Computed values

cyclo[CH$_2$CH$_2$CH$_2$CH$_2$CH]_ads → cyclo[CH$_2$CH$_2$CH$_2$CHCH]_ads + H_ads at the rhodium (100) surface; r2SCAN+rVV10//rev-vdW-DF2 (remark: the same calculation in rev-vdW-DF2 missed its lab check); activation barrier from the adsorbed reactant: 0.17 eV
heavily doped CdTe (F-43m) with 3.12% substitution of Cd by Li ([Li] = 4.5×10²⁰ cm⁻³), ordered neutral dopants, r2SCAN+rVV10 lattice parameters of the pristine host, spin-orbit coupling neglected; TASK on r2SCAN geometries (remark: not checked against measurements); Fermi level below the valence band edge: 0.122 eV; Fermi level below the conduction band edge: 2.169 eV